Calculated properties

According to rev-vdW-DF2, adsorbed Al(CH$_{3}$)Cl on the Al-terminated ZrAl$_{3}$(110) slab in the D0₂₃ structure has a shortest bond from adsorbate Al to surface Zr of 2.80 Å, a shortest bond from adsorbate Al to surface Al of 2.88 Å, a shortest bond from adsorbate Cl to surface Al of 2.37 Å, a Al-C bond length within the adsorbate of 1.97 Å, a C-H bond length within the adsorbate of 1.10 Å and a Al-Cl bond length within the adsorbate of 2.40 Å.